Zr<sub>3</sub>N<sub>2</sub> (R-3c, No. 167) was studied in MACE-MPA-0 (machine-learned potential), where its volume equals 14.6 Å³/atom.
Neutral H at an interstitial site (H<sub>i</sub>) in SrPtAu<sub>11</sub> (P-1, No. 2) (simulation box of 26 atoms) was studied in DFT (PBEsol), where its density of states within about 0.4 eV of the Fermi level equals 0.269 states/eV per atom.
Within r2SCAN+rVV10, Ge<sub>2</sub>Sn<sub>2</sub>Se<sub>3</sub>Te (Amm2, No. 38) is found to have a volume of 26.0 Å³/atom.
Within DFT (r2SCAN), the (11-20) surface of Sr3Bi2 (P-3m1) (11.2 Å film) is found to have an electron affinity of 2.85 eV.
Within HSEsol, a 2D sheet of InSbS<sub>2</sub>Se (P2<sub>1</sub>/m, No. 11) (thickness 1 layer) is found to have an ionization potential of 6.30 eV.
Within DFT (r2SCAN), ZrPtIn<sub>5</sub> (P4/mmm, No. 123) is found to have a lattice constant a of 4.627 Å and a lattice constant c of 7.258 Å.
A neutral Co-on-Ga antisite in Y2Co2Ga (P4/mbm) (30-atom cell) was studied in DFT (PBEsol) (remark: doubtful: it relaxed to a cell whose proportions differ from the given one's by over 8%), where its density of states within about 0.4 eV of the Fermi level equals 0.958 states/eV per atom, its spin polarisation near the Fermi level equals -15.37 %, its net spin moment of the cell equals 6.341 μB and its largest spin moment on one atom equals 1.568 μB.
Within optB88-vdW, P substituting for N (P<sub>N</sub>) (site 3 of 4) in Sr<sub>2</sub>NbN<sub>3</sub> (C2/c, No. 15) (1 out of 12) (remark: doubtful: it includes the strain energy of another functional's geometry) is found to have a substitution energy of 1.34 eV.
Within HSEsol, ordered In<sub>0.5</sub>Al<sub>0.5</sub>Se (C2/c, No. 15) is found to have a calculated smallest direct gap of 1.466 eV.
Within hybrid DFT (HSE06), MgCd2STe2 (Cm) is found to have a calculated widest gap near the Fermi level of 1.870 eV and a calculated gap between filled and empty levels of 1.870 eV.
C substituting for B in LaNi4B (P6/mmm) (1 in 6) was studied in BEEF-vdW, where its density of states within about 0.4 eV of the Fermi level equals 0.584 states/eV per atom.
SrCa<sub>3</sub>Pd<sub>4</sub>P<sub>4</sub> (Pmm2, No. 25) was studied in DFT-LDA (remark: doubtful: it includes the strain energy of another functional's geometry), where its energy of mixing from CaPdP and SrPdP in the Pmc21 structure equals 10.31 meV/atom.